Computed values

At the DFT (PBE) level, the (010) surface of CoAuC2Se2 (Pc) (11.3 Å film) shows a mean distance to the nearest neighbour of 1.901 Å, a distance between the film's outermost nuclei of 11.51 Å and a shortest distance between two atoms of 1.811 Å. At the r2SCAN meta-GGA level, the (010) surface of demicheleite-(I) (BiSI) (Pnma) (6.2 Å film) shows a mean distance to the nearest neighbour of 2.704 Å, a distance between the film's outermost nuclei of 4.261 Å and a shortest distance between two atoms of 2.396 Å. At the DFT (PBEsol) level, a (100) slab of tungsten diphosphide (WP₂) (C2/m, No. 12) (14.8 Å thick layer) shows a mean distance to the nearest neighbour of 2.396 Å, a distance between the film's outermost nuclei of 13.08 Å and a shortest distance between two atoms of 2.200 Å. According to DFT (PBEsol), a (100) slab of GaAl₂As₃ (I4̄m2, No. 119) (6.0 Å thick layer) has a mean distance to the nearest neighbour of 2.452 Å, a distance between the film's outermost nuclei of 4.518 Å and a shortest distance between two atoms of 2.434 Å. At the DFT (PBEsol) level, a (100) slab of TiMnSi₂ (Pmn2₁, No. 31) (5.6 Å thick layer) shows a mean distance to the nearest neighbour of 2.377 Å, a distance between the film's outermost nuclei of 4.039 Å and a shortest distance between two atoms of 2.295 Å. At the DFT (PBEsol) level, a (010) slab of RuWO₅ (Amm2, No. 38) (7.8 Å thick layer) shows a mean distance to the nearest neighbour of 1.858 Å, a distance between the film's outermost nuclei of 6.639 Å and a shortest distance between two atoms of 1.787 Å. At the DFT (PBEsol) level, a (112̄0) slab of WMo₆ (R3̄, No. 148) (11.7 Å thick layer) shows a mean distance to the nearest neighbour of 2.610 Å, a distance between the film's outermost nuclei of 10.52 Å and a shortest distance between two atoms of 2.543 Å. At the DFT (PBEsol) level, a (110)-cut slab of aluminum arsenide (AlAs) (approximately 8 Å thick, with P on the outermost As sites) shows a mean distance to the nearest neighbour of 2.375 Å, a height between the outermost atoms of 6.216 Å and a distance from a replaced site to the nearest atom of the rest of the film of 2.354 Å. At the PBE+D3(BJ) level, an atomically thin sheet of CuSnO₂ (P4mm, No. 99) (2 layers thick) shows a mean distance to the nearest neighbour of 2.027 Å, a height between the outermost atoms of 5.875 Å and a mean spacing of the layers of 4.328 Å. According to DFT (PBEsol), a sheet of SnGe2Si3P6 has a mean distance to the nearest neighbour of 2.310 Å, a height between the outermost atoms of 4.957 Å, a lattice constant a of 7.198 Å, a lattice constant b of 10.71 Å, a mean distance from Ge to its 4 nearest neighbours of 2.366 Å and a mean distance from Sn to its 4 nearest neighbours of 2.514 Å. At the rev-vdW-DF2 level, an atomically thin sheet of PbBi₂Se₄ (R3̄m, No. 166) (2 layers thick) shows a mean distance to the nearest neighbour of 2.955 Å, a height between the outermost atoms of 23.83 Å and a mean spacing of the layers of 13.20 Å. At the DFT (PBEsol) level, a (001) slab of δ-dinickel silicide (14.0 Å thick layer) shows a mean distance to the nearest neighbour of 2.290 Å, a distance between the film's outermost nuclei of 12.88 Å and a shortest distance between two atoms of 2.178 Å.